monoclinic NaFeO₂ [No. 12], Ag incorporated on the Na sublattice, 1 in 8
functional: DFT-PBEsol
lattice constant a: 5.322 Å
cell parameter along the b axis: 2.980 Å
lattice parameter c: 5.619 Å
average distance from the dopant site to its 6 nearest neighbors: 2.411 Å
ΔV/V (per-atom volumes): 0.457 %

rhombohedral LaScH₄ [No. 166], (11-20) slab, 7.3 Å film
functional: PW91
density of states within about 0.2 eV of the Fermi energy: 0.335 states/eV per atom

monoclinic YNbO₄ [No. 13], (001) slab, 10.5 Å film
functional: PBE0@PBE
EA: 2.53 eV

orthorhombic PdTa₂Se₅ [No. 63], two-dimensional structure, 2 layers
functional: r²SCAN+D3(BJ)
energy of cleavage: 0.42 J/m^2